## amorphous In-Ga-Zn oxide (In:Ga:Zn = 1:1:4), Zn atom (bonded to 4 O; to 5 O without the defect; 3.62 Å from the defect) at an O vacancy (charge 0; the missing O was bonded to 1 In, 1 Ga and 1 Zn; nearest metals Ga at 1.4 Å, Zn at 1.5 Å, In at 2.8 Å, Ga at 3.3 Å and Zn at 3.5 Å)
r2SCAN results
remark: such values missed their lab check; a learned potential made the glass
⁶⁷Zn quadrupole coupling C_Q (eQV_zz/h): -8.6 MHz
ηQ: 0.47

## indium zinc oxide (amorphous, 1 In per 3 Zn), Zn atom (bonded to 4 O at 1.94 to 2.02 Å) (the highest in coupling of 3 such), melt-quench model no. 4, without defects
LAK on r2SCAN geometries results
remark: such values missed their lab check; a learned potential made the glass
⁶⁷Zn quadrupole coupling C_Q (eQV_zz/h): 22.5 MHz

## amorphous phase of In-Ga-Zn-O with 2:2:1 cation stoichiometry, Zn atom (bonded to 4 O; 3.41 Å from the defect) at interstitial H (charge +1; as a hydroxyl; nearest metals Ga at 2.4 Å, In at 2.5 Å, Ga at 2.7 Å, Ga at 2.8 Å and In at 3.2 Å)
r2SCAN results
remark: such values missed their lab check; a learned potential made the glass
⁶⁷Zn quadrupole coupling C_Q (eQV_zz/h): 22.7 MHz
ηQ: 0.86

## glassy InGaZnO₄, Zn atom (bonded to 5 O; 3.40 Å from the defect) at interstitial H (charge -1; as H on metal; nearest metals Ga at 1.6 Å, Zn at 1.8 Å, Ga at 2.9 Å, In at 3.0 Å and Ga at 3.2 Å)
HSE06 on r2SCAN geometries results
remark: such values missed their lab check; a learned potential made the glass; usually not the lowest form at this charge; the sign means little, as η is near 1
⁶⁷Zn quadrupole coupling C_Q (eQV_zz/h): 15.9 MHz

## indium zinc oxide (amorphous, 1 In per 5 Zn), Zn atom (bonded to 4 O; 3.75 Å from the defect) at interstitial H (charge -1; as H on metal; nearest metals Zn at 1.6 Å, In at 2.1 Å, Zn at 2.6 Å, Zn at 3.2 Å and Zn at 3.2 Å)
r2SCAN results
remark: such values missed their lab check; a learned potential made the glass; usually not the lowest form at this charge
⁶⁷Zn quadrupole coupling C_Q (eQV_zz/h): 25.2 MHz
ηQ: 0.71

## amorphous phase of In-Ga-Zn-O with 4:1:1 cation stoichiometry, Zn atom (bonded to 5 O at 1.93 to 2.31 Å), melt-quench model no. 1, without defects
r2SCAN with semicore states results
remark: such values missed their lab check; a learned potential made the glass
⁶⁷Zn quadrupole coupling C_Q (eQV_zz/h): -21.3 MHz

## amorphous phase of In-Ga-Zn-O with 1:2:1 cation stoichiometry, Zn atom (bonded to 4 O; 2.70 Å from the defect) at interstitial H (charge +1; as a hydroxyl; nearest metals Zn at 2.4 Å, Zn at 2.5 Å, Zn at 2.7 Å, Ga at 3.1 Å and Ga at 3.1 Å)
HSE06 on r2SCAN geometries results
remark: such values missed their lab check; a learned potential made the glass
⁶⁷Zn quadrupole coupling C_Q (eQV_zz/h): -13.8 MHz

## amorphous In-Ga-Zn oxide (In:Ga:Zn = 3:1:2), Zn atom (bonded to 4 O at 1.91 to 2.02 Å), defect-free, quenched sample 5
HSE06 on r2SCAN geometries results
remark: such values missed their lab check; a learned potential made the glass
⁶⁷Zn quadrupole coupling C_Q (eQV_zz/h): 29.4 MHz

## amorphous phase of In-Ga-Zn-O with 2:1:1 cation stoichiometry, Zn atom (bonded to 5 O; 2.49 Å from the defect) at interstitial H (charge +1; as a hydroxyl; nearest metals Zn at 2.5 Å, In at 2.5 Å, In at 2.6 Å, Ga at 2.7 Å and In at 3.1 Å)
HSE06 on r2SCAN geometries results
remark: such values missed their lab check; a learned potential made the glass
⁶⁷Zn quadrupole coupling C_Q (eQV_zz/h): 13.6 MHz

## amorphous In-Zn oxide (In:Zn = 1:1), Zn atom (bonded to 4 O; 3.00 Å from the defect) at interstitial H (charge -1; as H on metal; nearest metals Zn at 1.8 Å, In at 1.9 Å, Zn at 2.0 Å, Zn at 3.0 Å and In at 3.1 Å)
r2SCAN results
remark: such values missed their lab check; a learned potential made the glass; it may ionize in a larger cell; usually not the lowest form at this charge
⁶⁷Zn quadrupole coupling C_Q (eQV_zz/h): -18.0 MHz
ηQ: 0.36

## amorphous phase of In-Ga-Zn-O with 2:1:2 cation stoichiometry, Zn atom (bonded to 5 O; to 4 O without the defect; 3.77 Å from the defect) at interstitial H (charge -1; as a hydroxyl; nearest metals Zn at 2.3 Å, In at 2.5 Å, Zn at 2.5 Å, In at 2.6 Å and Ga at 2.7 Å)
HSE06 on r2SCAN geometries results
remark: such values missed their lab check; a learned potential made the glass; it may ionize in a larger cell; metals trap two of the electrons, and in HSE06 such forms are almost never as stable as charge +1; includes a lasting rearrangement of the glass
⁶⁷Zn quadrupole coupling C_Q (eQV_zz/h): -16.2 MHz

## amorphous phase of In-Ga-Zn-O with 5:1:3 cation stoichiometry, Zn atom (bonded to 4 O; 3.87 Å from the defect) at an O vacancy holding two H (charge 0; as two H on metals; the missing O was bonded to 2 In and 1 Zn; nearest metals In at 2.1 Å, In at 2.1 Å, Zn at 2.2 Å, In at 3.2 Å and Zn at 3.2 Å)
LAK on r2SCAN geometries results
remark: such values missed their lab check; a learned potential made the glass
⁶⁷Zn quadrupole coupling C_Q (eQV_zz/h): -30.6 MHz

## amorphous phase of In-Ga-Zn-O with 1:3:6 cation stoichiometry, Zn atom (bonded to 4 O and 1 H; to 4 O without the defect; 1.92 Å from the defect) at interstitial H (charge -1; as H on metal; nearest metals Ga at 1.6 Å, Zn at 1.9 Å, Ga at 2.5 Å, Zn at 3.2 Å and Zn at 3.5 Å)
HSE06 on r2SCAN geometries results
remark: such values missed their lab check; a learned potential made the glass; usually not the lowest form at this charge
⁶⁷Zn quadrupole coupling C_Q (eQV_zz/h): -18.8 MHz

## amorphous phase of In-Ga-Zn-O with 2:1:3 cation stoichiometry, Zn atom (with a share of the trapped electrons; neighbours O at 1.93, 2.03 and 2.17 Å; nearest metal Zn at 2.41 Å; 2.7 Å from the defect) at interstitial H (charge -1; as a hydroxyl; nearest metals Zn at 2.3 Å, Zn at 2.4 Å, Zn at 2.5 Å, In at 2.5 Å and Zn at 2.7 Å)
r2SCAN results
remark: such values missed their lab check; a learned potential made the glass; it may ionize in a larger cell; metals trap two of the electrons, and in HSE06 such forms are almost never as stable as charge +1; includes a lasting rearrangement of the glass
⁶⁷Zn quadrupole coupling C_Q (eQV_zz/h): 23.9 MHz
ηQ: 0.37

## gallium zinc oxide (amorphous, 1 Ga per 2 Zn), Zn atom (bonded to 4 O; 3.54 Å from the defect) at interstitial H (charge -1; as H on metal; nearest metals Zn at 1.6 Å, Zn at 1.6 Å, Zn at 2.6 Å, Zn at 2.8 Å and Zn at 3.5 Å)
HSE06 on r2SCAN geometries results
remark: such values missed their lab check; a learned potential made the glass; usually not the lowest form at this charge; includes a lasting rearrangement of the glass
⁶⁷Zn quadrupole coupling C_Q (eQV_zz/h): -18.4 MHz

## indium zinc oxide (amorphous, 2 In per 1 Zn), Zn atom (bonded to 4 O; 3.89 Å from the defect) at interstitial H (charge +1; as a hydroxyl; nearest metals Zn at 2.7 Å, In at 2.7 Å, In at 2.9 Å, Zn at 3.0 Å and In at 3.2 Å)
HSE06 on r2SCAN geometries results
remark: such values missed their lab check; a learned potential made the glass
⁶⁷Zn quadrupole coupling C_Q (eQV_zz/h): -22.9 MHz

## amorphous phase of In-Ga-Zn-O with 1:1:2 cation stoichiometry, Zn atom (bonded to 4 O at 1.93 to 2.04 Å), melt-quench model no. 2, without defects
HSE06 on r2SCAN geometries results
remark: such values missed their lab check; a learned potential made the glass
⁶⁷Zn quadrupole coupling C_Q (eQV_zz/h): 22.3 MHz

## amorphous phase of In-Ga-Zn-O with 1:3:2 cation stoichiometry, Zn atom (bonded to 4 O; 2.81 Å from the defect) at interstitial H (charge -1; as H on metal; nearest metals Zn at 1.9 Å, In at 1.9 Å, Ga at 2.6 Å, In at 2.8 Å and Zn at 2.8 Å)
LAK on r2SCAN geometries results
remark: such values missed their lab check; a learned potential made the glass; usually not the lowest form at this charge; includes a lasting rearrangement of the glass
⁶⁷Zn quadrupole coupling C_Q (eQV_zz/h): -23.0 MHz

## gallium zinc oxide (amorphous, 1 Ga per 5 Zn), Zn atom (bonded to 4 O at 1.95 to 2.12 Å), melt-quench model no. 2, without defects
HSE06 on r2SCAN geometries results
remark: such values missed their lab check; a learned potential made the glass
⁶⁷Zn quadrupole coupling C_Q (eQV_zz/h): -20.3 MHz

## amorphous phase of In-Ga-Zn-O with 10:1:1 cation stoichiometry, Zn atom (bonded to 4 O at 1.94 to 2.15 Å), melt-quench model no. 2, without defects
LAK on r2SCAN geometries results
remark: such values missed their lab check; a learned potential made the glass
⁶⁷Zn quadrupole coupling C_Q (eQV_zz/h): 38.5 MHz

## amorphous In-Ga-Zn oxide (In:Ga:Zn = 4:2:3), Zn atom (bonded to 3 O at 1.87 to 1.95 Å), defect-free, quenched sample 3
LAK on r2SCAN geometries results
remark: such values missed their lab check; a learned potential made the glass
⁶⁷Zn quadrupole coupling C_Q (eQV_zz/h): 54.0 MHz

## amorphous phase of In-Ga-Zn-O with 5:1:6 cation stoichiometry, Zn atom (bonded to 4 O; 3.86 Å from the defect) at an O vacancy holding one H (charge +1; as H on metal; the missing O was bonded to 1 In, 1 Ga and 1 Zn; nearest metals Zn at 1.8 Å, Ga at 2.0 Å, In at 2.7 Å, Zn at 3.3 Å and Zn at 3.4 Å)
r2SCAN results
remark: such values missed their lab check; a learned potential made the glass
⁶⁷Zn quadrupole coupling C_Q (eQV_zz/h): 28.9 MHz
ηQ: 0.78

## amorphous In-Zn oxide (In:Zn = 1:2), Zn atom (bonded to 4 O and 1 H; to 5 O without the defect; 1.98 Å from the defect) at an O vacancy holding one H (charge -1; as H on metal; the missing O was bonded to 1 In and 2 Zn; nearest metals Zn at 1.8 Å, Zn at 2.0 Å, In at 2.2 Å, In at 3.2 Å and Zn at 3.3 Å)
HSE06 on r2SCAN geometries results
remark: such values missed their lab check; a learned potential made the glass; it may ionize in a larger cell; metals trap two of the electrons, and in HSE06 such forms are almost never as stable as charge +1
⁶⁷Zn quadrupole coupling C_Q (eQV_zz/h): -10.2 MHz